Simulation summary

formula & symmetry & system & theory & ν of the strongest IR band within 2000–4000 cm⁻¹ [1/cm] & integrated intensity of the strongest infrared band in the 2000–4000 cm⁻¹ region [km/mol per formula unit] & integrated infrared intensity per unit volume over the 2000–4000 cm⁻¹ region [km/mol per Å³] & intensity of the strongest IR band in the 2000–4000 cm⁻¹ region relative to the total IR intensity at all frequencies [%] & frequency of the highest optical mode at q = 0 neglecting LO–TO splitting [1/cm] \\
\hline
Li2Cr2B4O9(OH)3 & P1 & window: 2000 4000 & r²SCAN+U & 3321 & 1803 & 27.44 & 7 & 3321 \\